Pb3SnTeSe3 (Cm) by MACE-MPA-0 (machine-learned potential) (remark: without LO-TO splitting) -> highest phonon wavenumber at q = 0 (without LO–TO splitting) 116 cm⁻¹
tin(II) oxide (Pmn2_1) by revPBE+D3(BJ) (remark: doubtful: it relaxed to a cell whose proportions differ from the given one's by over 8%) -> orientationally averaged effective hole mass (harmonic average) 1.034 mₑ
diniobium pentoxide (P2_1/m) by PBE (remark: doubtful: it includes the strain energy of another functional's geometry) -> relative energy E_rel (reference: C2/c structure) 47.76 meV/atom
ordered Ga0.625Al0.375N (Cm), +2.4% biaxial strain parallel to (001) by RPBE -> computed band-gap energy 2.29 eV